Formula  Space group  Theory  Result
Y$_{4}$AlGe$_{8}$  Pmm2  r²SCAN  unscreened Drude plasma energy 3.34 eV; minimum principal-axis bare plasma energy ħω_p,min 1.50 eV; lowest plasmon energy ħω_pl 15.59 eV; −Re(ε)/Im(ε) at a wavelength of 633 nm 0.31; percentage of solar radiation absorbed by an opaque slab 36 %; visible light transmission (VLT) through a 10 nm film 23 %
MgPd$_{5}$Al  P4/mmm  r²SCAN  unscreened Drude plasma energy 5.24 eV; −Re(ε)/Im(ε) at a wavelength of 633 nm 0.18; percentage of solar radiation absorbed by an opaque slab 39 %; visible light transmission (VLT) through a 10 nm film 26 %; width of the photon-energy range with hyperbolic dispersion 0.00 eV; average interband dielectric loss factor ε″ over the 800–2500 nm band 25
TaAl  Cmmm  r²SCAN  unscreened Drude plasma energy 5.36 eV; minimum principal-axis bare plasma energy ħω_p,min 4.59 eV; lowest plasmon energy ħω_pl 17.20 eV; −Re(ε)/Im(ε) at a wavelength of 633 nm 0.40; percentage of solar radiation absorbed by an opaque slab 35 %; visible light transmission (VLT) through a 10 nm film 25 %
La$_{2}$Pd$_{3}$Si$_{5}$  Ibam  r²SCAN  unscreened Drude plasma energy 3.34 eV; minimum principal-axis bare plasma energy ħω_p,min 2.44 eV; lowest plasmon energy ħω_pl 15.23 eV; percentage of solar radiation absorbed by an opaque slab 45 %; visible light transmission (VLT) through a 10 nm film 26 %; width of the photon-energy range with hyperbolic dispersion 0.00 eV
Y$_{6}$P$_{2}$NS$_{3}$  C2/m  r²SCAN  unscreened Drude plasma energy 3.46 eV; minimum principal-axis bare plasma energy ħω_p,min 3.24 eV; lowest plasmon energy ħω_pl 1.99 eV; energy width of the transparent range above the plasmon 0.00 eV; percentage of solar radiation absorbed by an opaque slab 52 %; visible light transmission (VLT) through a 10 nm film 84 %
Sc$_{4}$Zr$_{5}$  I4/mmm  r²SCAN  unscreened Drude plasma energy 3.01 eV; lowest plasmon energy ħω_pl 7.13 eV; −Re(ε)/Im(ε) at a wavelength of 633 nm 0.38; percentage of solar radiation absorbed by an opaque slab 38 %; visible light transmission (VLT) through a 10 nm film 30 %; width of the photon-energy range with hyperbolic dispersion 0.00 eV
AuGeSi  Amm2  r²SCAN  unscreened Drude plasma energy 4.35 eV; minimum principal-axis bare plasma energy ħω_p,min 1.96 eV; lowest plasmon energy ħω_pl 12.51 eV; onset of interband transitions 0.88 eV; percentage of solar radiation absorbed by an opaque slab 56 %; visible light transmission (VLT) through a 10 nm film 32 %
ordered Mg$_{0.625}$Zn$_{0.375}$  C2/m  r²SCAN  unscreened Drude plasma energy 6.36 eV; minimum principal-axis bare plasma energy ħω_p,min 6.00 eV; lowest plasmon energy ħω_pl 11.64 eV; −Re(ε)/Im(ε) at a wavelength of 633 nm 2.4; percentage of solar radiation absorbed by an opaque slab 12 %; visible light transmission (VLT) through a 10 nm film 19 %
Sr$_{2}$In$_{3}$Ge$_{2}$  C2/m  r²SCAN  unscreened Drude plasma energy 4.15 eV; minimum principal-axis bare plasma energy ħω_p,min 3.72 eV; lowest plasmon energy ħω_pl 12.06 eV; −Re(ε)/Im(ε) at a wavelength of 633 nm 0.27; percentage of solar radiation absorbed by an opaque slab 35 %; visible light transmission (VLT) through a 10 nm film 21 %
Ba$_{2}$Pd$_{4}$Ga$_{3}$Sn  P$\bar{4}$m2  r²SCAN  unscreened Drude plasma energy 4.30 eV; minimum principal-axis bare plasma energy ħω_p,min 2.71 eV; lowest plasmon energy ħω_pl 11.10 eV; −Re(ε)/Im(ε) at a wavelength of 633 nm 0.95; percentage of solar radiation absorbed by an opaque slab 32 %; visible light transmission (VLT) through a 10 nm film 40 %
Rh$_{2}$ZnSi  P4/mmm  r²SCAN  unscreened Drude plasma energy 5.44 eV; minimum principal-axis bare plasma energy ħω_p,min 5.09 eV; lowest plasmon energy ħω_pl 20.73 eV; percentage of solar radiation absorbed by an opaque slab 45 %; visible light transmission (VLT) through a 10 nm film 30 %; width of the photon-energy range with hyperbolic dispersion 0.00 eV
La$_{2}$Ir$_{2}$Zn$_{3}$  C2/m  r²SCAN  unscreened Drude plasma energy 3.37 eV; minimum principal-axis bare plasma energy ħω_p,min 2.77 eV; lowest plasmon energy ħω_pl 13.02 eV; percentage of solar radiation absorbed by an opaque slab 45 %; visible light transmission (VLT) through a 10 nm film 27 %; width of the photon-energy range with hyperbolic dispersion 0.00 eV
Ca8Pt2Sn  C2/m  r²SCAN  unscreened Drude plasma energy 2.41 eV; minimum principal-axis bare plasma energy ħω_p,min 1.81 eV; lowest plasmon energy ħω_pl 10.19 eV; −Re(ε)/Im(ε) at a wavelength of 633 nm 0.29; percentage of solar radiation absorbed by an opaque slab 45 %; visible light transmission (VLT) through a 10 nm film 40 %
In$_{5}$Sn$_{2}$  C2/m  r²SCAN  unscreened Drude plasma energy 8.61 eV; minimum principal-axis bare plasma energy ħω_p,min 8.32 eV; lowest plasmon energy ħω_pl 11.66 eV; −Re(ε)/Im(ε) at a wavelength of 633 nm 1.4; percentage of solar radiation absorbed by an opaque slab 14 %; visible light transmission (VLT) through a 10 nm film 12 %
CsTl6Bi2  P4/mmm  r²SCAN+rVV10  unscreened Drude plasma energy 3.87 eV; minimum principal-axis bare plasma energy ħω_p,min 3.81 eV; lowest plasmon energy ħω_pl 9.47 eV; −Re(ε)/Im(ε) at a wavelength of 633 nm 0.17; percentage of solar radiation absorbed by an opaque slab 38 %; visible light transmission (VLT) through a 10 nm film 20 %
Y$_{2}$MnCo$_{3}$  P6$_{3}$/mmc  r²SCAN  unscreened Drude plasma energy 3.13 eV; lowest plasmon energy ħω_pl 14.13 eV; −Re(ε)/Im(ε) at a wavelength of 633 nm 0.19; percentage of solar radiation absorbed by an opaque slab 40 %; visible light transmission (VLT) through a 10 nm film 21 %; width of the photon-energy range with hyperbolic dispersion 0.00 eV
Ba$_{2}$Zn$_{3}$In$_{5}$  P$\bar{4}$m2  r²SCAN  unscreened Drude plasma energy 4.65 eV; minimum principal-axis bare plasma energy ħω_p,min 3.79 eV; lowest plasmon energy ħω_pl 10.58 eV; −Re(ε)/Im(ε) at a wavelength of 633 nm 0.26; percentage of solar radiation absorbed by an opaque slab 37 %; visible light transmission (VLT) through a 10 nm film 22 %
Y$_{3}$SnS$_{2}$  Immm  r²SCAN  unscreened Drude plasma energy 3.80 eV; minimum principal-axis bare plasma energy ħω_p,min 3.37 eV; lowest plasmon energy ħω_pl 14.49 eV; percentage of solar radiation absorbed by an opaque slab 59 %; visible light transmission (VLT) through a 10 nm film 43 %; width of the photon-energy range with hyperbolic dispersion 0.00 eV
Ba$_{3}$Au$_{3}$In$_{8}$  Immm  r²SCAN  unscreened Drude plasma energy 3.16 eV; minimum principal-axis bare plasma energy ħω_p,min 3.07 eV; lowest plasmon energy ħω_pl 10.41 eV; −Re(ε)/Im(ε) at a wavelength of 633 nm 0.12; percentage of solar radiation absorbed by an opaque slab 38 %; visible light transmission (VLT) through a 10 nm film 18 %
Y$_{5}$AsSe$_{4}$  Immm  r²SCAN  unscreened Drude plasma energy 5.67 eV; minimum principal-axis bare plasma energy ħω_p,min 5.49 eV; lowest plasmon energy ħω_pl 2.24 eV; energy width of the transparent range above the plasmon 0.00 eV; −Re(ε)/Im(ε) at a wavelength of 633 nm 1.5; percentage of solar radiation absorbed by an opaque slab 38 %
Ba$_{2}$La$_{2}$Sb$_{2}$O  I4/mmm  r²SCAN+rVV10  unscreened Drude plasma energy 2.30 eV; minimum principal-axis bare plasma energy ħω_p,min 1.11 eV; lowest plasmon energy ħω_pl 10.41 eV; percentage of solar radiation absorbed by an opaque slab 67 %; visible light transmission (VLT) through a 10 nm film 45 %; width of the photon-energy range with hyperbolic dispersion 0.00 eV
La8As3Te4Se  R-3m  r²SCAN+rVV10  unscreened Drude plasma energy 3.00 eV; minimum principal-axis bare plasma energy ħω_p,min 2.55 eV; lowest plasmon energy ħω_pl 1.53 eV; energy width of the transparent range above the plasmon 0.00 eV; percentage of solar radiation absorbed by an opaque slab 61 %; visible light transmission (VLT) through a 10 nm film 67 %
RuPtGaAl  Pmmm  r²SCAN  unscreened Drude plasma energy 4.73 eV; minimum principal-axis bare plasma energy ħω_p,min 4.42 eV; lowest plasmon energy ħω_pl 19.87 eV; percentage of solar radiation absorbed by an opaque slab 49 %; visible light transmission (VLT) through a 10 nm film 24 %; width of the photon-energy range with hyperbolic dispersion 0.00 eV
Co2TaAl  P4/mmm  r²SCAN  unscreened Drude plasma energy 4.08 eV; minimum principal-axis bare plasma energy ħω_p,min 3.91 eV; lowest plasmon energy ħω_pl 21.02 eV; percentage of solar radiation absorbed by an opaque slab 51 %; visible light transmission (VLT) through a 10 nm film 22 %; width of the photon-energy range with hyperbolic dispersion 0.00 eV